First-principles data

compound	symmetry	system	theory	remark	result
Tl2MgSiSe4	I-42m	substitutional Bi on the Se site (Bi_Se), 1-in-16 replacement	PBEsol	doubtful	M_tot per cell 0.329 μ_B; largest local magnetic moment (spin contribution) 0.080 μ_B
CoCu2Sr2O2Se2	I4/mmm	substitutional Mg on the Cu site (Mg_Cu), 1-in-8 replacement	HSE06	-	M_tot per cell 11 μ_B; largest local magnetic moment (spin contribution) 2.593 μ_B
SrHOI	C2/m	substitutional La on the Sr site (La_Sr), 1-in-8 replacement	TM	doubtful: the moment doesn't fit the electron count, so bands are partly filled on this k-mesh	M_tot per cell 0.889 μ_B; largest local magnetic moment (spin contribution) 0.352 μ_B
Na2NiVF7	Imma	neutral Na vacancy (site 1 of 2), 44-atom cell	PBEsol	not the ground state	M_tot per cell 15 μ_B; largest local magnetic moment (spin contribution) 1.665 μ_B
ScYN2	R3m	neutral N self-interstitial (N_i), 48-atom supercell	LDA	-	M_tot per cell 0.972 μ_B; largest local magnetic moment (spin contribution) 0.272 μ_B
wurtzite-derived Mg2PN3	-	substitutional Cd on the P site (Cd_P), 12.5% Cd substitution	WC	-	M_tot per cell 3 μ_B; largest local magnetic moment (spin contribution) 0.722 μ_B
NiTa2O6	P42/mnm	Al substituting for Ni, 1 in 4	r2SCAN+rVV10	-	M_tot per cell 5 μ_B; largest local magnetic moment (spin contribution) 1.556 μ_B
TaTlF6	R-3m	neutral Ta self-interstitial (Ta_i), 24-atom supercell	mBJ	-	M_tot per cell 1 μ_B; largest local magnetic moment (spin contribution) 0.476 μ_B
1T-platinum disulfide	-	substitutional Na on the Pt site (Na_Pt), 1-in-9 replacement	rev-vdW-DF2	doubtful	M_tot per cell 0.481 μ_B; largest local magnetic moment (spin contribution) 0.047 μ_B
Al4Ga2N3P3	Cm	substitutional Fe on the Ga site (Fe_Ga) (4-fold site), 1-in-4 replacement	LDA	doubtful: the moment doesn't fit the electron count, so bands are partly filled on this k-mesh	M_tot per cell 4.545 μ_B; largest local magnetic moment (spin contribution) 3.602 μ_B
SnGeO2	P4/nmm	substitutional In on the Sn site (In_Sn), 1-in-8 replacement	rVV10	doubtful: the moment doesn't fit the electron count, so bands are partly filled on this k-mesh	M_tot per cell 0.777 μ_B; largest local magnetic moment (spin contribution) 0.087 μ_B
PtAg2F6	R-3	substitutional Zn on the Ag site (Zn_Ag), 1-in-8 replacement	SCAN+rVV10	-	M_tot per cell 1 μ_B; largest local magnetic moment (spin contribution) 0.210 μ_B
PtSrO3	Cmcm	neutral H at an interstitial site (H_i), 30-atom supercell	TM	-	M_tot per cell 0.998 μ_B; largest local magnetic moment (spin contribution) 0.286 μ_B
Co3CuY2Ge4	P-4m2	neutral Co vacancy (V_Co) (5-fold site), 30-atom supercell	r²SCAN	doubtful	M_tot per cell 3.938 μ_B
Sn3Mg4Ge3O16	P3m1	neutral Mg vacancy (V_Mg) (site 1 of 4), 26-atom supercell	r²SCAN	-	M_tot per cell 2 μ_B; largest local magnetic moment (spin contribution) 0.505 μ_B
Mg2STe	R3m	neutral Mg vacancy (V_Mg) (next to 1 S and 3 Te), 64-atom supercell	r²SCAN	-	M_tot per cell 2 μ_B; largest local magnetic moment (spin contribution) 0.349 μ_B
Al3Co2Ir	P4/mmm	substitutional In on the Ir site (In_Ir), 1-in-4 replacement	rVV10	doubtful	M_tot per cell 3.404 μ_B
hexagonal elpasolite GaNaCs2F6	-	substitutional Sr on the Cs site (Sr_Cs) (19-fold site), 1-in-8 replacement	PBEsol	-	M_tot per cell 1 μ_B
Ba2LaNbO6	P21/c	neutral Ba vacancy, 40-atom cell	PBEsol	doubtful	M_tot per cell 2 μ_B
TiZrMg2N4	P2/m	neutral Zr vacancy (V_Zr), 48-atom supercell	PBEsol+SOC	-	M_tot per cell 1.953 μ_B; largest local magnetic moment (spin contribution) 0.301 μ_B; largest single-atom μ_orb (magnitude) 0.000 μ_B
Cd3Mg2S5	R3m	substitutional Ag on the Mg site (Ag_Mg) (site 1 of 2), 1-in-8 replacement	r²SCAN	-	M_tot per cell 0.999 μ_B; largest local magnetic moment (spin contribution) 0.188 μ_B
Al3In4As4Sb3	Cm	neutral In vacancy (V_In) (next to 3 As and 1 Sb), 42-atom supercell	rMS-RPBEl	doubtful	M_tot per cell 0.102 μ_B; largest local magnetic moment (spin contribution) 0.015 μ_B
SnNiCu2O4	P2/m	neutral Ni vacancy (V_Ni), 32-atom supercell	r2SCAN+rVV10	-	M_tot per cell 4 μ_B; largest local magnetic moment (spin contribution) 1.607 μ_B
CsHPtF6	C2	Sb substituting for Pt, 1 in 4	r²SCAN	-	M_tot per cell 1 μ_B; largest local magnetic moment (spin contribution) 0.292 μ_B
Mg2BaSb2	C2/c	substitutional Se on the Sb site (Se_Sb), 1-in-16 replacement	LDA	doubtful	M_tot per cell 0.096 μ_B; largest local magnetic moment (spin contribution) 0.012 μ_B
iron(III) niobate	C2/m	substitutional N on the O site (N_O) (site 2 of 4), 1-in-24 replacement	r2SCAN+rVV10	not the ground state	M_tot per cell 29 μ_B; largest local magnetic moment (spin contribution) 4.020 μ_B
molybdenum triiodide	Pmmn	neutral Mo on the I site (Mo_I) (site 2 of 4), 32-atom supercell	r2SCAN+rVV10	-	M_tot per cell 1 μ_B; largest local magnetic moment (spin contribution) 2.219 μ_B
MoFr2OCl5	I4mm	neutral O vacancy (V_O), 36-atom supercell	SOGGA	-	M_tot per cell 5.992 μ_B; largest local magnetic moment (spin contribution) 2.357 μ_B
PtCoIr	I4mm	substitutional Mn on the Ir site (Mn_Ir), 1-in-18 replacement	PBEsol	doubtful	M_tot per cell 1.966 μ_B
In4CdSb4Se	Cm	neutral Sb on the In site (Sb_In) (site 4 of 4), 30-atom supercell	BEEF-vdW	doubtful	M_tot per cell 0.222 μ_B; largest local magnetic moment (spin contribution) 0.024 μ_B
InGaAlSb3	P3m1	Si substituting for Al (site 2 of 2), 25% Si	r2SCAN+D3(BJ)	doubtful	M_tot per cell 0.120 μ_B; largest local magnetic moment (spin contribution) 0.046 μ_B
Ga2In2S3Te	P3m1	neutral In vacancy (V_In) (site 1 of 2), 32-atom supercell	r2SCAN+D4	doubtful	M_tot per cell 1 μ_B